We ran rev-vdW-DF2 on CHOH adsorbed on Mo(321) precovered with 1.2 PhEt per nm² (1.67 nm² cell, PhEt: ethylbenzene) and found that its shortest bond from adsorbate C to surface Mo is 2.08 Å, its shortest bond from adsorbate O to surface Mo is 2.32 Å, its C-H bond length within the adsorbate is 1.10 Å, its C-O bond length within the adsorbate is 1.45 Å and its O-H bond length within the adsorbate is 0.99 Å.